Calculated properties

According to r2SCAN + one-dimensional multiphonon theory with HSE06 coupling, Tc on Hf's site in baddeleyite-type HfO2 (net spin 2 μB at charge +1 and 3 μB at charge 0) (remark: the host also self-traps holes; from an extrapolated curve; depends on where the coupling is taken; such values missed their lab check badly, and real capture can be far faster) has a direct MPE hole capture cross section at 300 K (initial charge 0) of 1.1e-15 cm².
At the DD-r2SCAN + one-dimensional multiphonon theory with HSE06 coupling level, a vacancy of N in wurtzite GaN (P63mc) (net spin 0 μB at charge +3 and 1 μB at charge +2) (remark: one charge is never the lowest (negative U); other routes probably dominate; the repulsion is overstated; depends on where the coupling is taken; such values missed their lab check badly, and real capture can be far faster) shows a direct MPE hole capture cross section at 300 K (initial charge +2) of 2e-21 cm².
At the r2SCAN + one-dimensional multiphonon theory with HSE06 coupling level, the Mn_{Si} defect in 4H-SiC (Si_h site, net magnetic moment 2 μB when the charge is +1 and 3 μB when it is 0) (remark: other routes probably dominate; such values missed their lab check badly, and real capture can be far faster) shows a direct MPE hole capture cross section at 300 K (initial charge 0) of 5.1e-20 cm².
At the r2SCAN + one-dimensional multiphonon theory with HSE06 coupling level, the Mn_{Si} defect in beta-Si₃N₄ (net magnetization 4 μB (q = -1), 5 μB (q = -2)) (remark: from an extrapolated curve; other routes probably dominate; such values missed their lab check badly, and real capture can be far faster) shows a direct MPE hole capture cross section at 300 K (initial charge -2) of 1.3e-22 cm².